bare (100) face of TiN, reaction Ru(EtCp)2 → C14H17Ru* + H* (by C-H scission, on the surface's metal atoms; Ru(EtCp)2 = bis(ethylcyclopentadienyl)ruthenium) at a full inhibitor layer of pentanenitrile (bound by BuCN → C5H8N* + ½ H2; 2.8 per nm²), less one molecule per cell,, 10 Pa gas pressure, 1.78 nm² cell by transition-state theory on r2SCAN+rVV10 (remark: not checked against measurements; no saddle was found; the products lie above the transition state; with estimated vibrations) => log10 γ (γ = reaction probability per collision) at 250 °C -6.6
amorphous SiO2 with 4.1 OH per nm², reaction [C4H12NSi]* + Ru(cymene)(chd) → [C4H12NSi]Ru(cymene)* + chd (Ru(cymene)(chd) = (1,3-cyclohexadiene)(p-cymene)ruthenium) at a full inhibitor layer of bis(dimethylamino)dimethylsilane (bound by SiMe2(NMe2)2 + H* → SiC4H12N* + C2H7N; 2.1 per nm²), 1.45 nm² cell, gas at 10 Pa by transition-state theory on optB88-vdW//r2SCAN+rVV10 (remark: not checked against measurements; no saddle was found; one patch of a glass that a learned potential made; the products lie above the transition state; the slab has a lower form; with estimated vibrations) => log10 γ (γ = reaction probability per collision) at 250 °C -25.1
a-Al₂O₃ (F coverage: 7.2 nm⁻²), reaction Mo(PhEt)2 → Mo(PhEt)* + PhEt (Mo(PhEt)2 = bis(ethylbenzene)molybdenum), 10 Pa gas pressure, 2.22 nm² cell by transition-state theory on rev-vdW-DF2//r2SCAN+rVV10 (remark: this method missed its lab check on sticking probabilities; a higher saddle may lie on the way; a lower path may exist; a structure isn't fully relaxed; one patch of a glass that a learned potential made; the saddle covers only part of the step; the slab has a lower form) => log10 γ (γ = reaction probability per collision) at 250 °C -16.2
monoclinic HfO₂(001) after amination to coverages of 3.8 nm⁻² bridging NH₂ and 3.8 nm⁻² bridging OH, reaction O-H* + HfCl4 → O-HfCl3* + HCl at a full inhibitor layer of butanethiol (bound by BuSH + NH2* → C4H9S* + NH3; 3.8 per nm²), less one molecule per cell,, 10 Pa gas pressure, 1.06 nm² cell by transition-state theory on rev-vdW-DF2//r2SCAN+rVV10 (remark: not checked against measurements; no saddle was found; the products lie above the transition state; the slab has a lower form; with estimated vibrations) => log10 γ (γ = reaction probability per collision) at 250 °C -0.2
W(110)-(2×1)-O (0.5 ML, threefold hollow sites), reaction MoCl5 → MoCl4* + Cl*, 10 Pa gas pressure, 1.13 nm² cell by transition-state theory on optB88-vdW//r2SCAN+rVV10 (remark: r2SCAN+rVV10 missed its lab check on sticking probabilities; an upper limit; no saddle was found) => log10 γ (γ = reaction probability per collision) at 250 °C 0.0
amorphous MoO3 with 4.1 OH per nm² (a model of molybdenum's native oxide), carrying the product of Ru(chd)(CO)3 → Ru(chd)(CO)2* + CO, reaction Ru(chd)(CO)2* + H2 → Ru(chd)(CO)2(H2) (which leaves the surface), 10 Pa gas pressure, 1.46 nm² cell by transition-state theory on rev-vdW-DF2//r2SCAN+rVV10 (remark: not checked against measurements; a spin crossing wasn't calculated; no saddle was found; one patch of a glass that a learned potential made; the barrier from the intact adsorbed state is unknown; the precursor's own reaction is doubtful) => log10 γ (γ = reaction probability per collision) at 250 °C -8.5
bare Mo(110), reaction MoCl5 → MoCl4* + Cl* at a full inhibitor layer of phenylphosphonic acid (bound by PhPO3H2 → PC6H6O3* + ½ H2; 2.0 per nm²), 1.54 nm² cell, gas at 10 Pa by transition-state theory on optB88-vdW//r2SCAN+rVV10 (remark: not checked against measurements; each molecule is taken to wait as the bound ion; from a constrained structure, not a true saddle; the inhibitors move aside, over an unknown barrier; with estimated vibrations) => log10 γ (γ = reaction probability per collision) at 400 °C 0.0
a-Si₃N₄ with 4.3 NH₂/nm² and 4.3 NH/nm², reaction N-H* + Ru(EtCp)(NC4H4) → N-Ru(EtCp)* + pyrrole (Ru(EtCp)(NC4H4) = (ethylcyclopentadienyl)(pyrrolyl)ruthenium), 10 Pa gas pressure, 1.16 nm² cell by transition-state theory on r2SCAN+rVV10 (remark: this method missed its lab check on sticking probabilities; its edge-sharing tetrahedra may be unusually reactive; one patch of a glass that a learned potential made; the slab has a lower form) => log10 γ (γ = reaction probability per collision) at 250 °C -8.9